Simulation summary

With HSEsol, we obtain for Ta4Al3 (P6/mmm) a theoretical energy gap of 0.0 eV.
With HSE06, we obtain for Cd₂Ga₂O₅ (R3m, rhombohedral) a theoretical energy gap of 1.5 eV.
Calculations on CdI2-type silicon disulfide (+0.5% uniaxial strain along [11-20]) with PBEsol+D3(BJ) yield a theoretical energy gap of 1.0 eV.
With r2SCANh+SOC, we obtain for Cs₂Ge₂BrCl₅ (Cm, monoclinic) a theoretical energy gap of 3.5 eV.
With PBEsol, we obtain for SrCa₂Zn₂Ga₂ (R3̄m, rhombohedral) a theoretical energy gap of 0.0 eV.
With LDA, we obtain for Cu₂Ga₂Se₃Te (C2, monoclinic) (remark: doubtful: the gap is so narrow that the bands may be crossed or inverted) a theoretical energy gap of 0.1 eV.
With r2SCAN, we obtain for TiTaC₂ (R3m, rhombohedral) a theoretical energy gap of 0.0 eV.
With r2SCANh, we obtain for K₂NaTiOF₅ (I4mm, tetragonal) a theoretical energy gap of 5.6 eV.
With HSE06, we obtain for SrCu₄As₂ (R3̄m, rhombohedral) a theoretical energy gap of 0.0 eV.
Calculations on CaRuCoAs2 (I-4m2) with HSE12+SOC (remark: doubtful: it relaxed to a cell whose proportions differ from the given one's by over 8%) yield a theoretical energy gap of 0.0 eV.
Calculations on CsYS₂ (R3̄m, rhombohedral) (on the lattice of CsLaS2) with TASK yield a theoretical energy gap of 3.8 eV.
Calculations on In₂GaAl₃P₆ (C222, orthorhombic) with SOGGA11-X yield a theoretical energy gap of 4.0 eV.